crystal, symmetry, experiment, method, result
MgSn(CO3)2, R-3, -, optB86b-vdW, crystal density 3.80 g/cm^3; decomposition energy (negative if stable) 45 meV per atom
CsTlO2, R-3m, -, r²SCAN+rVV10, crystal density 8.52 g/cm^3; decomposition energy (negative if stable) 5 meV per atom; E_coh 3.35 eV atom⁻¹
CrRu3, P63/mmc, -, DFT-PBEsol, crystal density 11.47 g/cm^3; decomposition energy (negative if stable) 14 meV per atom; Fermi-level density of states 1.06 per eV per atom
Th3SnC, Cmcm, -, DFT (r2SCAN), crystal density 10.46 g/cm^3; decomposition energy (negative if stable) 30 meV per atom; E_coh 6.23 eV atom⁻¹; Fermi-level density of states 0.74 per eV per atom
CsHoZnTe3, Cmcm, "density 5.847 g/cm³ (orthorhombic, 153 K, calculated from X-ray cell)", hybrid DFT (HSE06), crystal density 5.59 g/cm^3; decomposition energy (negative if stable) -24 meV per atom
Ca2Pd2Bi, P4/mbm, -, DFT (r2SCAN), crystal density 7.22 g/cm^3; decomposition energy (negative if stable) 113 meV per atom; E_coh 3.66 eV atom⁻¹; Fermi-level density of states 0.48 per eV per atom
LiCu2Au8, C2/m, -, r²SCAN+rVV10, crystal density 16.25 g/cm^3; decomposition energy (negative if stable) 18 meV per atom; E_coh 3.76 eV atom⁻¹; Fermi-level density of states 0.26 per eV per atom
ordered In0.125Al0.875As, F-43m, -, DFT (r2SCAN), crystal density 3.98 g/cm^3; decomposition energy (negative if stable) 9 meV per atom; E_coh 3.74 eV atom⁻¹
HfTeO5, C2/c, -, r²SCAN+rVV10, crystal density 7.38 g/cm^3; decomposition energy (negative if stable) -11 meV per atom; E_coh 5.60 eV atom⁻¹
Cd3BeTe4, I-42m, -, DFT (r2SCAN), crystal density 5.63 g/cm^3; decomposition energy (negative if stable) 19 meV per atom; E_coh 2.54 eV atom⁻¹
As2Te, P-3m1, -, r²SCAN+D4, crystal density 6.12 g/cm^3; decomposition energy (negative if stable) 53 meV per atom; Fermi-level density of states 0.05 per eV per atom
Ba2Y2Zn8O13, Cm, -, DFT (r2SCAN), crystal density 5.53 g/cm^3; decomposition energy (negative if stable) 45 meV per atom; E_coh 4.68 eV atom⁻¹
AgBSe2, C2, -, r²SCAN+rVV10, crystal density 6.13 g/cm^3; decomposition energy (negative if stable) 44 meV per atom; E_coh 3.85 eV atom⁻¹
Cu2Ga2SeS3, C2, -, DFT (r2SCAN), crystal density 4.74 g/cm^3; decomposition energy (negative if stable) 5 meV per atom; E_coh 3.78 eV atom⁻¹
Co3PdO6, P2/m, -, DFT (r2SCAN), crystal density 6.49 g/cm^3; decomposition energy (negative if stable) 107 meV per atom; E_coh 4.55 eV atom⁻¹
LiSr3In, Cmcm, -, r²SCAN+rVV10, crystal density 3.34 g/cm^3; decomposition energy (negative if stable) 21 meV per atom; E_coh 2.27 eV atom⁻¹; Fermi-level density of states 0.75 per eV per atom